{"formula": "boron monophosphide (BP)", "sg": "F-43m", "case": "Shockley partial of 30° character, Burgers vector 1/6⟨112⟩, line along ⟨110⟩, glide plane (111), core structure: shuffle set, without the glide set's core column, dipole array with cores 15 Å apart", "xc": "dielectric-dependent r2SCAN hybrid on r2SCAN geometries", "remark": "the same calculation in r2SCAN missed its lab check; the structures' cores lie at unlike spacings", "core energy above that of the lowest structure in r2SCAN (mean of the B and P cores) [eV/Å]": 0.740}
{"formula": "wurtzite aluminium nitride", "sg": "P63mc", "case": "substitutional Mo on the Al site (Mo_Al), net charge +3 e", "xc": "DFT (r2SCAN)", "on-site force constant of Mo (softest direction) [eV/Å²]": 38.2, "on-site force constant of Mo (intermediate direction) [eV/Å²]": 46.7, "on-site force constant of Mo (stiffest direction) [eV/Å²]": 46.7}